Calculated properties

Na2SnOsO6 (P2_1/c, #14) by HSE06 -> calculated minimum direct band gap 1.09 eV
SrB4O7 (strontium tetraborate) (Pmn2_1, #31) by HSE06 -> calculated minimum direct band gap 9.56 eV, density 4.02 g/cm^3 [experiment: density 4 g/cm³]
Al12O17 (Cmcm, #63) by HSE06 -> calculated minimum direct band gap 3.30 eV, density 3.21 g/cm^3
Bi2SnTe4 (R-3m, #166) by r2SCAN+rVV10 -> calculated minimum direct band gap 0.66 eV
MnAlSiPS3 (P3m1, #156) by HSE06 -> calculated minimum direct band gap 2.02 eV
MoAuGeP3 (R3m) by HSE06 -> calculated minimum direct band gap 1.08 eV
BeF2 (beryllium difluoride) (P2_1/c, #14) by r2SCAN0 -> calculated minimum direct band gap 11.89 eV, density 2.17 g/cm^3, decomposition energy ΔE_d (compound minus competing phases) 5 meV/atom [experiment: BeF2 (amorphous, vitreous): density 2 g/cm³]
olivine-type beryllium aluminum oxide by HSE06 -> calculated minimum direct band gap 8.38 eV, density 3.72 g/cm^3, decomposition energy ΔE_d (compound minus competing phases) -17 meV/atom [experiment: band gap 9.0 eV (approximate value), density 3.72 g/cm³ (chrysoberyl, yellow gem)]
NbRuSb half-Heusler by HSE06 -> calculated minimum direct band gap 2.33 eV
Lu2NiO4 (Cmc2_1, #36) by r2SCAN+U -> calculated minimum direct band gap 3.98 eV
PF3 (trifluorophosphine) (P6_3, #173) by HSE06 -> calculated minimum direct band gap 7.20 eV
LiInSnP2S (Pca2_1, #29) by HSE06 -> calculated minimum direct band gap 2.20 eV